[Al(OH)₃(H₂O)₂](aq), trigonal bipyramidal, S = 0
functional: B3LYP-D4/C-PCM with 12 explicit outer waters
mean bond length from Al to hydroxide: 1.790 Å
mean bond length from Al to water: 1.985 Å
mean number of hydrogen bonds donated to the outer waters: 6
mean number of hydrogen bonds accepted from the outer waters: 5.5